Simulation summary

aqueous species Sn(NH$_{2}$OH)(OH)(H$_{2}$O)$_{2}$⁺, seesaw, singlet, ligand bound by 1 O on N, protonated at amine N; ligand, in any protonation state: hydroxylamine / B3LYP-D4/C-PCM with 12 explicit outer waters / mean bond length from Sn to the ligand's O on N: 2.233 Å / mean Sn–OH bond distance: 2.111 Å / mean Sn–O(water) bond distance: 2.534 Å / count of donated hydrogen bonds to outer-sphere water: 7 / number of solute–outer water hydrogen bonds with the solute as acceptor: 4